Calculated properties

| compound | symmetry | case | method | remark | surface energy [J/m²] |
|---|---|---|---|---|---|
| nickel antimony sulfide (210) surface | P2₁3, cubic | no spin | r2SCAN+rVV10 | - | 0.88 |
| Er₃Pt₄ (101̄0) surface | R3̄, rhombohedral | - | r²SCAN | - | 1.36 |
| platinum(II,IV) oxide (100) surface | Pm3̄n, cubic | another cut | r2SCAN+rVV10 | - | 2.45 |
| Rh₄H₃ (111) surface | Pm3̄m, cubic | - | r2SCAN+rVV10 | - | 1.81 |
| PrNiH₃ (010) surface | Cmcm, orthorhombic | no spin | r²SCAN | - | 0.78 |
| L12 Pt₃In (110) surface | - | - | GGA-PBE | - | 1.38 |
| NiGe2 | Fm-3m | (111) surface, no spin | r2SCAN+rVV10 | - | 1.02 |
| CsCl-type sodium fluoride (211) surface | - | - | r²SCAN | - | 0.45 |
| K₂Th₅Si₁₂ (001) surface | Immm, orthorhombic | - | GGA-PBE | - | 0.06 |
| PdSnF₈ (221̄) surface | C2, monoclinic | - | rev-vdW-DF2 | - | 0.35 |
| Ca2Ir | I4/mcm | (101) surface | GGA-PBE | - | 0.68 |
| CaNiSi₂ (110) surface | Cmcm, orthorhombic | no spin | r²SCAN | - | 1.13 |
| PaOs₃ (111) surface | Pm3̄m, cubic | - | GGA-PBE | - | 2.06 |
| Mg₃PdGe₄O₁₂ (101̄) surface | P1, triclinic | - | r²SCAN | - | 1.30 |
| ScAl2N3 | Cmc21 | (010) surface | r²SCAN | - | 2.03 |
| Y5Si3H | P63/mcm | (0001) surface | GGA-PBE | - | 1.09 |
| AlSi₅As₈ (001) surface | P4̄2m, tetragonal | - | r²SCAN | - | 0.54 |
| BaLu4In5 | P4/mmm | (001) surface | GGA-PBE | - | 0.56 |
| Ba₆Sr₂Pt₃P₃ (101̄1) surface | R3, rhombohedral | - | r²SCAN | - | 0.59 |
| rocksalt hafnium nitride (100) surface | - | - | GGA-PBE | - | 1.46 |
| RhIrO₃ (101̄) surface | P2₁/c, monoclinic | - | r²SCAN | - | 1.78 |
| Ca6InSbO2 | Fm-3m | (110) surface | r²SCAN | - | 0.90 |
| ThN₂H₂ (100) surface | Pa3̄, cubic | - | r2SCAN+rVV10 | perhaps lowered by a distortion | 1.01 |
| ReOsSi₃ (101) surface | P4̄c2, tetragonal | - | r²SCAN | - | 1.83 |